DD-PBE0 on HSE06 geometries run on wurtzite gallium nitride, Rh_i, charge +1, spin 1, about C3v symmetry, nucleus: Ga with 4 N at 1.92 to 2.02 Å and 1 Rh at 2.60 Å, 2.6 Å from the atom with the most spin, mean of 3 alike (remark: the isotropic part lacks core polarization) finished: isotropic hf interaction constant a of ⁶⁹Ga = -6.31 MHz, Ga-69 dipolar hyperfine constant A_dip (A∥ = A_iso + 2A_dip) = -0.49 MHz